DFT results

Calculations on GaBr2 (R3c) with HSE yield a computed minimum vertical gap between the valence and conduction bands of 4.24 eV and a computed Eg (with SOC) of 4.11 eV.
Calculations on Pt2InBi2 (P2_1/m) with r²SCAN yield an interband contribution to ε2 at 3 eV of 12 and an interband contribution to ε2 at 5 eV of 6.7.